DFT results

We ran scalar-relativistic r2SCAN on the zinc–lanthanum neutral-atom pair in isolation (different orbitals for different spins, lowest state found) and found that its net number of unpaired spins (2.2 Å apart) is 3, its net number of unpaired spins (2.4 Å apart) is 3 and its net number of unpaired spins (2.6 Å apart) is 3.

When a substitutional vanadium impurity at the aluminum site in AlN (charge state +2, free-carrier scattering neglected, defect concentration 1 × 10²⁰ cm⁻³) is calculated with r2SCAN + T-matrix and Boltzmann transport (remark: this method missed its lab check on dopants that give free carriers), the mean phonon-defect scattering rate from the mass change alone (2 THz) is 0.097 ns⁻¹, the mean phonon-defect scattering rate from the mass change alone (3 THz) is 0.57 ns⁻¹, the mean phonon-defect scattering rate from the mass change alone (4 THz) is 2.3 ns⁻¹, the mean phonon-defect scattering rate from the mass change alone (6 THz) is 31 ns⁻¹, the mean phonon-defect scattering rate from the mass change alone (8 THz) is 47 ns⁻¹ and the mean phonon-defect scattering rate from the mass change alone (12 THz) is 36 ns⁻¹.

We ran DFT (r2SCAN) on slip by 1/2[1-10] on (110) in PbTe in Fm-3m (remark: not checked against measurements; the crystal is soft or unstable, so it depends on the cell's height) and found that its unstable stacking fault energy (relaxed only along the normal) is 319 mJ/m², its fraction of the slip at the energy's maximum (relaxed only along the normal) is 0.5 and its greatest restoring stress (relaxed only along the normal) is 3.02 GPa.

We ran HSE06 ΔSCF on a Si atom (bonded to 1 H at 1.47 Å, 2 O at 1.62 to 1.75 Å and 1 Si at 2.32 Å; bonded to the added H; 0.2 Å into the Si from the interface) at interstitial H (charge +1; 0.4 Å into the amorphous SiO2 from the interface) in a stack of SiO2 on Si(001) under 1.5% biaxial tension (remark: atoms' shifts narrowly missed their lab check; one small model of the interface; includes a wider rearrangement of the stack; the frozen core made Si's shifts 12% too large in test molecules) and found that its core-level Si 2p binding-energy shift (relative to the same atom without the defect) is 0.61 eV.

We ran HSE06 (partly with r2SCAN force constants) + T-matrix and Boltzmann transport on a zinc interstitial defect in beta-Si3N4 in P63/m (defects of charge +2 at 1×10²⁰ cm⁻³, 300 K, single-mode relaxation time approximation, no scattering by free electrons or holes) (remark: the same calculation in r2SCAN missed its lab check on dopants that give free carriers; the defect's scattering is probably a little low; this method makes the pure crystal's conductivity far too high; rough, as an atom is too loosely held to be harmonic) and found that its phonon frequency (below which 50% of the heat is carried) is 4.9 THz and its phonon mean free path (below which 50% of the heat is carried) is 160 nm.

When the gas-phase reaction Fe(dmae)3 → Fe(dmae)2 + dmae (dmae: 2-dimethylaminoethoxo) is calculated with a collision-limit estimate on PBE0-D3(BJ) (remark: not checked against measurements; a ground state's spin is unsure), the log10 of an upper bound on the high-pressure rate constant in s⁻¹ (200 °C) is -6.0, the log10 of an upper bound on the high-pressure rate constant in s⁻¹ (300 °C) is -1.2 and the log10 of an upper bound on the high-pressure rate constant in s⁻¹ (400 °C) is 2.1.

When a Ga atom (neighbours O at 1.80, 1.86 and 1.88 Å; H at 1.64 Å; nearest metal Zn at 2.98 Å; 1.64 Å from the defect) at an O vacancy holding two H (charge +2; as one H on metal and a hydroxyl; the missing O was bonded to 2 Ga and 1 Zn; nearest metals Ga at 1.7 Å, Ga at 1.9 Å, In at 4.0 Å, Ga at 4.0 Å and Zn at 4.2 Å) in low-density amorphous InGaZnO4 (5.24 g/cm³) is calculated with LAK ΔSCF on r2SCAN geometries (remark: not checked against measurements; a learned potential made the glass; without the cell's charged background, about 0.2 eV higher per unit of positive charge), the core-level Ga 2p binding-energy shift (relative to its element's mean in the defect-free film) is 0.15 eV.

We ran ωB97M-V//ωB97X-D3(BJ) on gaseous AlFI (name: fluoroiodoaluminium) (remark: not checked against measurements) and found that its vertical ionization energy is 8.49 eV, its vertical electron affinity is 1.95 eV, its adiabatic electron affinity is 2.52 eV and its anion vertical detachment energy is 2.89 eV.

We ran rev-vdW-DF2//r2SCAN+rVV10 on the reaction SiH3(g) + Cl* → SiH3Cl(g) (abstraction by a radical) at a surface Si atom that is rebonded to a step on stepped Cl-covered Si(001)-(2×1) with SB steps of the rebonded type (surface cell area 4.73 nm²) (remark: r2SCAN+rVV10 missed its lab check on barriers; a barrierless path may exist; an electron probably moves on adsorption; the surface has already gained unpaired spins) and found that its activation barrier (from the adsorbed state) is 0.15 eV.

When the reaction BH2* → BH* + H* (decomposition of an adsorbed fragment; the group's H moves to a surface Si atom that is two bonds from its site) at two neighbouring top atoms (Si-BH2 and bare Si) on otherwise H-passivated 4H-SiC(0001) (surface cell area 0.98 nm²) is calculated with RPBE//r2SCAN+rVV10 (remark: not checked against measurements), the reaction energy is 0.57 eV.

We ran optB88-vdW//rev-vdW-DF2 on the surface reaction CH2C(O)CHC(CH2)O_ads → CH2C(O)CHC(CH)O_ads + H_ads on Rh(111) with 6.0 × 10¹⁴ cm⁻² of preadsorbed O (1.01 nm² surface supercell) (remark: not checked against measurements) and found that its reaction energy (each species adsorbed separately) is 1.05 eV.

We ran ωB97M-V//ωB97X-D3(BJ) on gaseous SnMeBr2 (name: dibromo(methyl)tin) and found that its Sn 5p share of the orbital emptied by vertical ionization is 35 %, its Br 4p share of the orbital emptied by vertical ionization is 27 %, its Sn 5s share of the orbital emptied by vertical ionization is 20 %, its C 2p share of the orbital emptied by vertical ionization is 11 % and its root-mean-square radius of the orbital emptied by vertical ionization is 2.1 Å.

We ran rev-vdW-DF2 on W_5/hydroxylated α-Al2O3(0001) with 15.3 μ-OH per nm² (adsorption only, no surface reaction) (remark: the same calculation in r2SCAN+rVV10 missed its lab check; may include a change of the surface itself; rests on an intact structure that is metastable against reacting with the surface) and found that its energy of the heaped or upright form less the flat-lying form is -4.36 eV.

When MoO(OH)Br2* → MoOBr2* + OH* on Mo(321) is calculated with harmonic transition-state theory on r2SCAN+rVV10//rev-vdW-DF2 (remark: the same calculation in rev-vdW-DF2 missed its lab check on barriers; further bonds break past the saddle), the log10 of the forward rate constant in s⁻¹ (200 °C) is 10.5, the log10 of the forward rate constant in s⁻¹ (300 °C) is 11.0 and the log10 of the forward rate constant in s⁻¹ (400 °C) is 11.3.

When the neon–antimony neutral-atom pair in isolation (different orbitals for different spins, lowest state found) is calculated with scalar-relativistic r2SCAN, the net number of unpaired spins (1.8 Å apart) is 1, the net number of unpaired spins (2 Å apart) is 3, the net number of unpaired spins (2.2 Å apart) is 3, the net number of unpaired spins (2.4 Å apart) is 3, the net number of unpaired spins (2.6 Å apart) is 3 and the net number of unpaired spins (2.8 Å apart) is 3.

We ran r2SCAN molecular dynamics on one impact of a neutral 4 eV Xe atom on bare Pt(111) surface (45° off normal, 0 K slab, initial line of flight 1.09 and 1.00 Å from two Pt atoms of the top layer, depth z positive into the slab from the outermost host atom) (remark: one trajectory, not a mean) and found that its kinetic energy of the projectile (at 148.6 fs) is 1.79 eV, its kinetic energy of the projectile (at 178.6 fs) is 1.93 eV, its kinetic energy of the projectile (at 214.6 fs) is 2.28 eV, its kinetic energy of the projectile (at 250.6 fs) is 2.40 eV, its kinetic energy of the projectile (at 322.6 fs) is 2.38 eV and its kinetic energy of the projectile (at 358.6 fs) is 2.35 eV.

When CH3C adsorbed on Al/Ir-terminated IrAl(110) (1.02 nm² surface supercell) is calculated with rev-vdW-DF2 (remark: at best metastable in rev-vdW-DF2; a forced packing, past saturation), the work function (11.7 per nm²) is 3.14 eV and the mean Bader charge per adsorbate (11.7 per nm²) is -0.82 e.

We ran hybrid DFT (HSE06) on a defect pair of a substitutional titanium impurity at the hafnium site and a vacancy on the oxygen sublattice in monoclinic HfO2 in P21/c (charge 0, spin 1, on the O site with 3 Hf at a mean 2.08 Å, about C1 symmetry, nucleus: Ti with 6 O at 2.04 to 2.26 Å, part of the defect and with the most spin) (remark: not checked against measurements; the sign means little, as η is near 1) and found that its quadrupole coupling eQVzz/h of ⁴⁷Ti is -40.8 MHz and its field-gradient asymmetry η is 0.99.

When an In atom (bonded to 5 O at 1.99 to 2.23 Å) in amorphous In-Zn-O with In:Zn = 1:1 (defect-free, melt-quenched sample 1) is calculated with HSE06 on r2SCAN geometries (remark: such values missed their lab check, which had only other elements; a learned potential made the glass), the quadrupole coupling C_Q of ¹¹⁵In is -275 MHz.

When a substitutional rhodium impurity at the zirconium site in ZrO2 in P42/nmc is calculated with r2SCAN with HSE06 band edges (remark: less sure for a partly filled d or f shell; an unsure finite-size correction; the host's gap may be too narrow), the transition level above valence band (+7/+6) is 0.72 eV and the transition level below conduction band (+7/+6) is 4.99 eV.

When a surface Ni atom (bonded to 4 Si, and to 2 C of the adsorbate; 0.2 Å above the adsorbate-free surface's top heavy atom) beside intact adsorbed hexafluoroacetylacetone (enol) on clean NiSi(010) surface (indexed in Pnma with b as the shortest axis) (0.89 nm⁻² coverage) is calculated with PBEsol ΔSCF on r2SCAN+rVV10 geometries (remark: its lab check passed, but had no case like this; the thin slab distorts; the surface is metastable, as it has a lower form; its calibration, in a metal, may not carry over), the core-level Ni 2p3/2 binding energy (from the Fermi level, calibrated to one measured line) is 853.44 eV.

We ran ωB97M-V/SMD//B3LYP-D4 with 12 explicit outer waters on [CoF3(H2O)3]- (solvent: water) (octahedrally coordinated, quartet spin state) and found that its total intrinsic atomic orbital charge on the outer waters is -0.26 e.

When gaseous Si(CH2Ph)Cl3⁻ (doublet, anion of: (benzyl)trichlorosilane) is calculated with ωB97X-D3(BJ), the lowest Hirshfeld spin population on one Cl atom is 0.05 and the highest Hirshfeld spin population on one Cl atom is 0.18.

We ran rev-vdW-DF2//r2SCAN+rVV10 on the reaction O-H* + MoO2Cl2 → O-MoO2Cl* + HCl at a full inhibitor layer of (3-aminopropyl)triethoxysilane (bound by APTES + H* → SiC7H18NO2* + C2H6O; 1.4 per nm²), less one molecule per cell, on amorphous SiO2 with 4.1×10¹⁴ OH/cm² (1.45 nm² surface unit cell) (remark: not checked against measurements; one patch of a glass that a learned potential made; the slab has a lower form) and found that its transition-state energy (relative to the separated reactants) is 0.24 eV, its activation barrier (from the adsorbed state) is 1.16 eV, its reaction energy (from the separated reactants to the adsorbed products) is -0.35 eV and its reaction energy (from the separated reactants to the separated products) is -0.05 eV.